Computed values

PET-OMat-S+D3(BJ) (machine-learned potential) gives Na2GeN2 [C2/m] an E_form of -0.01 eV atom⁻¹.
rMS-RPBEl gives Ni₂CuIn₅ [Imm2] (remark: doubtful: it includes the strain energy of another functional's geometry) an E_form of 0.02 eV atom⁻¹.
PBEsol predicts that TiPdSi [Pnma] has an E_form of -0.93 eV atom⁻¹.
r2SCAN predicts that Pb4SnSTe4 [I4mm] has an E_form of -0.46 eV atom⁻¹.
LDA predicts that LiHfRhSn [F-43m] has an E_form of -0.78 eV atom⁻¹.
r2SCAN gives Pt₂NiAg₃ [C2/m] an E_form of 0.04 eV atom⁻¹.
PET-OMat-S (machine-learned potential) gives ZnIn2 [Fm-3m] an E_form of 0.03 eV atom⁻¹.
r2SCAN gives Mg₄Hg₄S₇Se [P3m1] an E_form of -0.89 eV atom⁻¹.
SevenNet-l3i5 (machine-learned potential) predicts that Sc₅OsPd₄ [P4/mmm] has an E_form of -0.86 eV atom⁻¹.
HSE06+D3(BJ) predicts that Ta2ReS6 [Cm] has an E_form of -1.20 eV atom⁻¹.
r2SCAN+D3(BJ) predicts that BiAt₃ [R3̄] has an E_form of -0.66 eV atom⁻¹.
AM05 predicts that FePd5Sb [P4/mmm] (remark: doubtful: it includes the strain energy of another functional's geometry) has an E_form of -0.20 eV atom⁻¹.